DFT results

According to PET-OMat-S (machine-learned potential), Na2Te5 (space group C2/m) has a heat of formation of -0.40 eV/atom.

According to DFT-HSE06, Sr$_2$MgZnN (space group P4/mmm) has a heat of formation of -0.27 eV/atom.

According to DFT-PBEsol, ZnAl4Si (space group I41/amd) has a heat of formation of 0.11 eV/atom.

At the DFT-PBEsol level, SrLaRu (space group Cmcm) shows a heat of formation of 0.00 eV/atom.

At the SOGGA level, Hf$_3$Ru$_2$Pt (space group P4/mmm) shows a heat of formation of -0.81 eV/atom.

According to RPA@r2SCAN, ScGaAl$_2$N$_4$ (space group Cmmm) has a heat of formation of -1.19 eV/atom.

According to DFT-HSE06, ScHf$_3$Zr$_2$ (space group P$\bar{6}$2m) (remark: doubtful: it includes the strain energy of another functional's geometry) has a heat of formation of -0.02 eV/atom.

At the DFT (LDA) level, GaAlS$_3$ (space group R3c) shows a heat of formation of -0.94 eV/atom.

At the DFT-r2SCAN level, SrMg$_5$Bi$_4$ (space group P$\bar{3}$m1) shows a heat of formation of -0.53 eV/atom.

At the RPA@PBEsol level, TiFeNiAl (space group F$\bar{4}$3m) (remark: doubtful: it includes the strain energy of another functional's geometry) shows a heat of formation of -0.48 eV/atom.

According to r2SCAN+D3(BJ), MgAu$_2$Se$_4$ (space group I4$_1$/a) (remark: doubtful: it includes the strain energy of another functional's geometry) has a heat of formation of -0.45 eV/atom.

According to DFT-HSE06, Ga4B2N4AsP (space group Cm) has a heat of formation of -0.37 eV/atom.

At the BEEF-vdW level, La$_2$PdIrGa$_4$ (space group Amm2) (remark: doubtful: it relaxed to a cell whose proportions differ from the given one's by over 8%) shows a heat of formation of -0.72 eV/atom.

According to DFT-PBEsol, KNaPbHgCl$_6$ (space group R3) has a heat of formation of -1.31 eV/atom.

At the DFT-HSE06 level, Zr$_6$FeIn$_2$ (space group P$\bar{6}$2m) shows a heat of formation of -0.12 eV/atom.

At the HSE06+D3(BJ) level, β-SeO$_2$ shows a heat of formation of -0.65 eV/atom. As measured, SeO2 (P42/mbc) has a formation enthalpy of -230 kJ/mol (298 K).